{"compound": "wurtzite-stannite ZnCu2SiSe4", "method": "DD-PBE0", "calculated largest spacing between adjacent energy levels near the Fermi level [eV]": 1.418, "calculated energy gap between occupied and unoccupied states [eV]": 1.418, "lab value": "band gap = 2.2 eV (wurtz-stannite, indirect, E parallel to c, extrapolated to 0 K)"}
{"compound": "GaRbH2", "space_group": "#62", "system": "In incorporated on the Ga sublattice (In_Ga), 1 in 16", "method": "HSE06 hybrid DFT", "calculated largest spacing between adjacent energy levels near the Fermi level [eV]": 2.021, "calculated energy gap between occupied and unoccupied states [eV]": 2.021}
{"compound": "CuPN2", "space_group": "#122", "system": "Ga incorporated on the P sublattice (Ga_P), 1 in 8", "method": "HSE06 hybrid DFT", "calculated largest spacing between adjacent energy levels near the Fermi level [eV]": 2.665, "calculated energy gap between occupied and unoccupied states [eV]": 0.000, "net magnetic moment of the simulation cell (spin only) [μ_B]": 2, "maximum site-projected spin moment [μ_B]": 0.234}
{"compound": "Ga7P2As5", "space_group": "#8", "system": "neutral As-on-P antisite defect (As_P) (site 2 of 2), 28-atom cell", "method": "DFT (PBEsol)", "calculated largest spacing between adjacent energy levels near the Fermi level [eV]": 0.748, "calculated energy gap between occupied and unoccupied states [eV]": 0.748}
{"compound": "MnK2Se2", "space_group": "#72", "system": "Cu incorporated on the Mn sublattice (Cu_Mn), 1 in 6", "method": "HSE06 hybrid DFT", "remark": "not the ground state", "calculated largest spacing between adjacent energy levels near the Fermi level [eV]": 2.033, "calculated energy gap between occupied and unoccupied states [eV]": 0.520, "net magnetic moment of the simulation cell (spin only) [μ_B]": 24, "maximum site-projected spin moment [μ_B]": 4.503}
{"compound": "Mo3S5Se", "space_group": "#156", "method": "TASK", "calculated largest spacing between adjacent energy levels near the Fermi level [eV]": 0.734, "calculated energy gap between occupied and unoccupied states [eV]": 0.734}
{"compound": "Al6AsSb5", "space_group": "#5", "method": "BEEF-vdW", "calculated largest spacing between adjacent energy levels near the Fermi level [eV]": 1.223, "calculated energy gap between occupied and unoccupied states [eV]": 1.223}
{"compound": "macedonite (TiPbO3)", "method": "RS-DDH", "calculated largest spacing between adjacent energy levels near the Fermi level [eV]": 3.215, "calculated energy gap between occupied and unoccupied states [eV]": 3.215}
{"compound": "MgH2OCl2", "space_group": "Pnma", "system": "Se substituting for Cl (4-fold site), 12.5% Se", "method": "r2SCAN+rVV10", "remark": "doubtful: the moment doesn't fit the electron count, so bands are partly filled on this k-mesh", "calculated largest spacing between adjacent energy levels near the Fermi level [eV]": 2.992, "calculated energy gap between occupied and unoccupied states [eV]": 0.000}
{"compound": "BiZn3Y3Cs3Se8", "space_group": "#1", "system": "close pair", "method": "r2SCAN+D3(BJ)-ATM", "calculated largest spacing between adjacent energy levels near the Fermi level [eV]": 0.943, "calculated energy gap between occupied and unoccupied states [eV]": 0.943}
{"compound": "Tl5LaS4", "space_group": "#2", "system": "neutral O interstitial (O_i), 30-atom cell", "method": "HSE06 hybrid DFT", "calculated largest spacing between adjacent energy levels near the Fermi level [eV]": 1.625, "calculated energy gap between occupied and unoccupied states [eV]": 1.625}
{"compound": "La2S2Po", "space_group": "P-3m1", "method": "r2SCAN0", "calculated largest spacing between adjacent energy levels near the Fermi level [eV]": 3.223, "calculated energy gap between occupied and unoccupied states [eV]": 3.223}
{"compound": "In2GaN3", "space_group": "C2221", "method": "r2SCAN+D3(BJ)", "calculated largest spacing between adjacent energy levels near the Fermi level [eV]": 0.449, "calculated energy gap between occupied and unoccupied states [eV]": 0.449}
{"compound": "NbTlNa2O4", "space_group": "#121", "system": "Ta incorporated on the Nb sublattice (Ta_Nb), 1 in 4", "method": "HSE06 hybrid DFT", "calculated largest spacing between adjacent energy levels near the Fermi level [eV]": 4.574, "calculated energy gap between occupied and unoccupied states [eV]": 4.574}
{"compound": "AlGa4InP6", "space_group": "#25", "system": "neutral P vacancy (V_P) (site 1 of 6), 24-atom cell", "method": "r2SCAN meta-GGA", "calculated largest spacing between adjacent energy levels near the Fermi level [eV]": 0.593, "calculated energy gap between occupied and unoccupied states [eV]": 0.000}
{"compound": "PtS", "space_group": "P42/mmc", "system": "neutral Pt interstitial, under +1.5% of biaxial strain in the (001) plane, 32-atom cell", "method": "PBE0", "calculated largest spacing between adjacent energy levels near the Fermi level [eV]": 1.777, "calculated energy gap between occupied and unoccupied states [eV]": 1.777, "lab value": "undoped PtS (P42/mmc): optical gap = 0.8 eV (298 K)"}